DFT results

[HSE06+D3(BJ)] monoclinic PtNb2S4Se2 [C2/m]: volume per atom = 18.7 Å³ per atom
[DFT-r2SCAN] Mg4Sn3Ge3O16 [P3m1], neutral O vacancy (next to 2 Ge and 1 Mg), 26-atom cell: mean outward displacement of first-shell atoms from the defect site = 0.077 Å, max. displacement of host atoms = 0.352 Å
[MACE-MPA-0 (machine-learned potential)] monoclinic Pt4CuSn [C2/m]: polycrystalline shear modulus in the Voigt-Reuss-Hill approximation = 41.42 GPa, Hill-averaged Young's modulus = 115.9 GPa, Poisson's ratio (Hill) = 0.399, v_L (polycrystal) = 3.841 km s⁻¹, transverse acoustic velocity v_T in polycrystalline form = 1.573 km s⁻¹, θ_D from the mean sound velocity = 210.8 K
[PBEsol+D3(BJ)] triclinic InGa6P3As4 [P1]: theoretical max. energy gap near E_F = 0.611 eV, theoretical energy gap between occupied and unoccupied states = 0.611 eV